Simulation summary

Task: estimate the DFT-PBEsol result for the (010) surface of IrCu2Al3 in Cmmm (12.5 Å film).
Answer: electronic DOS in a window of about ±0.2 eV centered on the Fermi energy 0.301 states/eV per atom

Q: What does DFT-PBEsol give for a neutral Si-on-Au antisite in CoAuSi2 in Pmn21 (32-atom cell)?
A: The electronic DOS in a window of about ±0.4 eV centered on the Fermi energy is 0.397 states/eV per atom.

Q: What does DFT-PBEsol give for a (100)-oriented CaMnSn surface in P4/nmm, tetragonal (6.7 Å film) (remark: not the ground state)?
A: The computed energy gap is 0.0 eV.

Q: What does HSE06@PBE give for a two-dimensional (2D) nanosheet of platinum ditelluride?
A: The computed energy gap is 1.1 eV.

Task: estimate the DFT-PBEsol result for F substituting for C in a sheet of C (1 in 32) (remark: doubtful).
Answer: total spin magnetic moment of the cell 0.333 Bohr magnetons and largest local magnetic moment (spin contribution) 0.024 Bohr magnetons

Q: What does HSE06@PBE give for a two-dimensional (2D) nanosheet of lead selenite in P2_1/m, monoclinic (2 layers)?
A: The computed energy gap is 4.3 eV.
When bulk PbSeO3 (P21/m) is measured, the band gap is 3.17 eV.

Task: estimate the DFT-PBE result for Li2BiAsO6 in R3, rhombohedral.
Answer: static dielectric constant ε0 14

Task: estimate the DFT-PBEsol result for a (100)-oriented BaMg2Pb2 surface in P4/nmm, tetragonal (4.9 Å film).
Answer: work function φ 3.3 eV

Task: estimate the AM05 result for an Au substitutional on Ag (Au_Ag) in Na3AgIn2 in Fd-3m, cubic (1 in 4) (remark: doubtful: it includes the strain energy of another functional's geometry).
Answer: substitution energy -0.5 eV

Task: estimate the DFT-PBEsol result for a (001)-oriented magnesium metagermanate surface in C2/m, monoclinic (12.5 Å film).
Answer: electron affinity (EA) 3.9 eV

Task: estimate the PBE+D3(BJ) result for a sheet of 2H-SnS2 in P-3m1 (3 layers).
Answer: mean NN distance 2.585 Å, distance between the outermost atomic planes 14.61 Å and average spacing between adjacent layers 5.822 Å

Q: What does DFT-HSE06 give for ordered Hf0.75Zr0.25S2 in P-3m1, trigonal?
A: The computed largest eigenvalue gap in the neighborhood of the Fermi level is 1.622 eV and the computed E_LUMO − E_HOMO is 1.622 eV.

Q: What does DFT-PBE give for a two-dimensional (2D) nanosheet of In2GaSe3 (remark: doubtful: it includes the strain energy of another functional's geometry)?
A: The ΔEf is -0.5 eV atom⁻¹.

Q: What does HSE06@PBE give for the (100) surface of BaZnAsF in P4/nmm (4.2 Å film)?
A: The computed direct gap Eg,dir is 1.746 eV.

Q: What does AM05 give for a neutral missing Sb atom (v_Sb) in Pb4Ti2Sb2O13 in Imm2, orthorhombic (42-atom cell) (remark: doubtful: the moment doesn't fit the electron count, so bands are partly filled on this k-mesh)?
A: The total spin magnetic moment of the cell is 1.863 Bohr magnetons and the largest local magnetic moment (spin contribution) is 0.415 Bohr magnetons.

Task: estimate the DFT-PBE result for a (0001)-oriented t-tellurium surface (11.9 Å film).
Answer: computed direct gap Eg,dir 0.513 eV
In experiments on bulk Te (hexagonal, P3121), the band gap is 0.33 eV.